{"formula": "SrEuSi", "sg": "Pnma", "xc": "r2SCAN meta-GGA", "Eu 5d electron count per atom (filled states)": 1.7, "band center ε_5d − E_VBM of occupied Eu states [eV]": -2.14, "Eu 4f electron count per atom (filled states)": 6.9, "band center ε_4f − E_VBM of occupied Eu states [eV]": -0.17, "Si 3p electron count per atom (filled states)": 3.6, "band center ε_3p − E_VBM of occupied Si states [eV]": -1.46}
{"formula": "SrMo2Si2C", "sg": "P4/mmm", "xc": "r2SCAN meta-GGA", "Mo 4d electron count per atom (filled states)": 5.3, "mean energy of the filled molybdenum 4d states measured from the Fermi level [eV]": -2.98, "Si 3p electron count per atom (filled states)": 3.0, "mean energy of the filled silicon 3p states measured from the Fermi level [eV]": -3.17, "C 2p electron count per atom (filled states)": 3.2, "mean energy of the filled carbon 2p states measured from the Fermi level [eV]": -4.12}